Calculated properties

PBEsol gives an Cu adatom at a close-packed step on Cu(100) with Ti at alternate step-edge sites (remark: the same calculation in r2SCAN+rVV10 missed its lab check on metal adatoms; the added element's arrangement is assumed) an energy change on adsorbing a free atom at the step's foot (negative if bound) of -3.960 eV.

PBEsol gives a single Rh adatom at an A-type step on Rh(111) with Ti in every other edge site (remark: the same calculation in r2SCAN+rVV10 missed its lab check on metal adatoms; the added element's arrangement is assumed) an energy change on adsorbing a free atom at the step's foot (negative if bound) of -6.483 eV.

RPBE predicts that a single Rh adatom at a B step (with a triangular microfacet) of Ru(0001) (remark: the same calculation in r2SCAN+rVV10 missed its lab check on metal adatoms) has an energy change on adsorbing a free atom at the step's foot (negative if bound) of -4.916 eV.

r2SCAN+rVV10 gives a single Ir adatom at an Cu-substituted B-type step of Ir(111), with every second edge atom replaced by Cu (remark: this method missed its lab check on metal adatoms; the adatom is metastable, as it's lower once it enters or rearranges the surface; the program warned about an electronic state; the added element's arrangement is assumed) an energy change on adsorbing a free atom at the step's foot (negative if bound) of -6.448 eV.